| Compound | System | Functional | Remark | N_gauche in the tails [per cell] | Mean number of surface anchoring bonds [per molecule] | Mean O_ads–Cu_surf bond length [Å] |
|---|---|---|---|---|---|---|
| pristine Cu(100) | ordered monolayer of the phosphonic acid C18H39O3P (R-PO(OH)2 → RPO3H* + ½ H2, R = octadecyl), 5.26 molecules per square nanometre, with 2 in the computational cell | rev-vdW-DF2 | a proton has passed between the heads, so the equation gives their average form | 0 | 2.5 | 2.03 |